DFT results

* beta-lithium orthoarsenate: r2SCANh electronic dielectric constant 2.61, lowest optical phonon frequency at Γ 135 cm-1, highest phonon frequency at Γ with the non-analytical term correction 918 cm-1
* Y2BiSe in R-3m: r2SCAN+rVV10 formation enthalpy -1.57 eV atom⁻¹
* CuAu-I ordered InGaAs2 in P-4m2: hybrid DFT (HSE06) computed direct band gap 0.63 eV; vs measured: Ga0.5In0.5As (alloy, F-43m): band gap 0.72 eV (polycrystal, 300 K, direct, n = 5e16 to 2.5e18 cm-3, photoconductivity)
* germanium(II) iodide in R-3m: rev-vdW-DF2 total magnetic moment per atom 0.00 μB/atom
* famatinite Cu3SbS4 in I-42m, start: r²SCAN: G0W0@r2SCAN hot-electron lifetime at 2 eV (G0W0) 8.9 fs, G0W0 electron inelastic scattering length at 2 eV 2.88 nm, quasihole lifetime at 2 eV from one-shot GW 2.9 fs, hole IMFP at 2 eV (G0W0) 0.3 nm, G0W0 electron inelastic scattering length at 5 eV 1.3 nm
* hexagonal perovskite Ba5Nb4O15, temperature: 300: hybrid DFT (HSE06) lattice thermal conductivity (LTC) along the highest-LTC direction, HSE06-BTE, 300 K 2.35 W m⁻¹ K⁻¹, isotopically pure mean κ_L at 300 K (HSE06, BTE) 2.09 W m⁻¹ K⁻¹, fractional four-phonon scattering rate Γ_4/Γ_tot of heat-carrying phonons at 300 K from the HSE06 Boltzmann transport equation (BTE) 11.0 %, phonon mean free path at 50% cumulative lattice thermal conductivity at 300 K (BTE, HSE06) 11.8 nm, aa component of the lattice thermal conductivity tensor at 300 K (phonon Boltzmann equation, DFT-HSE06) 2.35 W m⁻¹ K⁻¹, HSE06-BTE κ_l ∥ b at 300 K 2.35 W m⁻¹ K⁻¹
* Ba3Ge2Sb4 in P21/c: r2SCAN+rVV10 mean atomic volume 36.4 Å^3/atom
* MgNi4O6 in Cmcm: DFT (r2SCAN) mean atomic volume 9.1 Å^3/atom
* BaLa2O2 in P-3m1, (12-32) face: DFT (r2SCAN) (remark: perhaps lowered by a distortion) surface energy γ 0.52 J/m²
* YMg2In3 in Pmmm, (103) face: DFT-PBEsol work function Φ 3.78 eV
* Ca3Au4 in R-3: r2SCAN+rVV10, from the optical spectrum free-carrier plasma energy 3.54 eV
* Ga4SnSb2Te in I-4: r2SCAN+rVV10 theoretical density 5.50 g/cc, formation energy with respect to competing phases 26 meV per atom, cohesive energy 3.12 eV atom⁻¹